DFT results

When neutral interstitial hydrogen (H_{i}) in Li2TiN2 (No. 164) (45-site supercell, all Δμ = 0 relative to the elemental phases) is calculated with hybrid DFT (HSE06) (remark: doubtful: it includes the strain energy of another functional's geometry), the formation energy is 2.45 eV.
We ran DFT (r2SCAN) on a chlorine substitutional on sulfur (Cl_{S}) (site 3 of 4) in CsIn5S8 (No. 12) (4.17% Cl substitution) and found that its a is 19.25 Å, its lattice parameter b is 3.902 Å, its unit-cell parameter c is 9.430 Å, its mean dopant-site bond length (CN = 3) is 2.829 Å and its relative change in volume per atom is 0.936 %.
When a (10-10)-oriented InBiSe2 surface (No. 166) (film 6.1 angstroms in thickness) is calculated with DFT (PBEsol), the ⟨dNN⟩ is 2.760 Å, the slab thickness between the outermost nuclei is 6.283 Å and the closest atom–atom distance is 2.614 Å.
When Ni2CuAuTe8 (No. 12) is calculated with DFT (r2SCAN), the density ρ is 7.763 g/cm³, the ⟨dNN⟩ is 2.616 Å, the a is 10.57 Å, the lattice parameter b is 7.921 Å, the unit-cell parameter c is 8.837 Å and the lattice angle β of the conventional cell is 126.0 °.
We ran PBEsol+DMFT on a palladium substitutional on cobalt (Pd_{Co}) in Mn2CoGe (No. 216) (substitution level 1/8) and found that its largest long-lived d-shell local moment in the paramagnetic state is 3.338 Bohr magnetons and its largest instantaneous d-shell moment m_inst is 3.538 Bohr magnetons.
We ran DFT (PBEsol) on a neutral vacant palladium site (Vac_{Pd}) (site 2 of 2) in ZrPd6Zn (No. 123) (supercell size: 32 atoms) and found that its N(E) within ~0.4 eV of EF is 0.604 states/eV per atom.
When a (100)-oriented Mn2Fe5Co surface (No. 107) (film 7.9 angstroms in thickness) is calculated with hybrid DFT (HSE06), the N(E) within ~0.2 eV of EF is 0.297 states/eV per atom, the degree of spin polarisation around EF is -30.52 % and the largest atomic spin magnetic moment is 3.870 Bohr magnetons.
When CaSnF6 (Fm-3m) is calculated with DFT (LDA), the calculated energy gap is 5.50 eV.
We ran DFT (r2SCAN) on a (010)-oriented LiMgInO3 surface (No. 44) (film 10.7 angstroms in thickness) and found that its electron affinity (EA) is 2.74 eV.
When the (010) surface of Mg2MnGaN4 (Pmn21) (11.4 Å film) is calculated with DFT (r2SCAN), the largest atomic spin magnetic moment is 1.705 Bohr magnetons.
When a (101) film of Fe2Co4CGe2 (about 12 Å thick ({111} on the underlying cubic axes), with Rh for the outermost Co) is calculated with DFT (PBEsol), the N(E) within ~0.2 eV of EF is 0.852 states/eV per atom, the degree of spin polarisation around EF is -10.64 % and the largest atomic spin magnetic moment is 2.213 Bohr magnetons.
We ran DFT (r2SCAN) on a neutral Se vacancy (site 1 of 4) in MgCd7Se4Te4 (P3m1) (48-atom cell, from the pure elements) and found that its formation energy is 3.15 eV.
We ran r2SCAN+rVV10 on a (10-10)-oriented Sr2Au3Ga6 surface (No. 189) (film 6.8 angstroms in thickness) and found that its work function is 3.41 eV.
When a (110)-oriented ZrPbO4 surface (No. 109) (film 7.4 angstroms in thickness) is calculated with hybrid DFT (HSE06), the electron affinity (EA) is 5.87 eV.
When Al2SSe2 (No. 44) is calculated with DFT (PBEsol) (remark: without LO-TO splitting), the maximum zone-center phonon frequency (no LO-TO splitting) is 477 1/cm.
We ran SevenNet-0 (machine-learned potential) on a (110)-oriented MnNiSn surface (No. 216) (film 8.2 angstroms in thickness) and found that its specific surface energy is 1.10 J/m2.
When the (001) surface of FeIr2Ni8 (C2/m) (10.9 Å film) is calculated with HISS, the calculated energy gap is 0.00 eV.
When a neutral Te interstitial in PbHgZn2Te4 (Pmm2) (32-atom cell) is calculated with hybrid DFT (HSE06), the calculated widest DOS gap near the Fermi level EF is 1.511 eV and the calculated occupied-unoccupied gap is 1.511 eV.
When a (100)-oriented KNaCdSnS4 surface (No. 82) (film 17.4 angstroms in thickness) is calculated with sX-LDA (remark: doubtful: it includes the strain energy of another functional's geometry), the specific surface energy is 0.40 J/m2.
When a (11-20)-oriented KScSe2 surface (No. 160) (film 9.8 angstroms in thickness) is calculated with mBEEF, the calculated energy gap is 1.91 eV.
We ran HISS on a (11-20)-oriented LiNbO3-type MgTiO3 surface (No. 161) (film 7.6 angstroms in thickness) and found that its electron affinity (EA) is 3.14 eV.
We ran DFT (LDA) on a neutral vacant platinum site (Vac_{Pt}) in IrPtSi (No. 216) (supercell size: 48 atoms) and found that its N(E) within ~0.4 eV of EF is 0.366 states/eV per atom.
We ran r2SCAN+rVV10 on Mn substituting for Ti (3-fold site) in Ti3GaN2 (P63/mmc) (1 in 24) and found that its N(E) within ~0.4 eV of EF is 0.453 states/eV per atom, its degree of spin polarisation around EF is -1.69 %, its net spin magnetic moment per cell is 2.936 Bohr magnetons and its largest atomic spin magnetic moment is 3.530 Bohr magnetons.
We ran vdW-DF2 on In substituting for Cd (site 2 of 2) in Be2Cd2Zn3S7 (Cm) (1 in 6) (remark: doubtful: it includes the strain energy of another functional's geometry) and found that its substitution energy is 1.13 eV.